compound; space group; case; lab value; functional; calculated band gap E_g [eV]
HfZr₂TiO₈; P2, No. 3; P2 configuration, 25% heteroatomic pairs; -; PBE0; 5.31
2H-SiGe; -; -; Si0.5Ge0.5 (alloy, amorphous): optical gap 1.43 eV (film, hydrogenated a-Si,Ge:H, about 50 at.% Ge, magnetron sputtered, Tauc plot); GGA-PBE; 0.40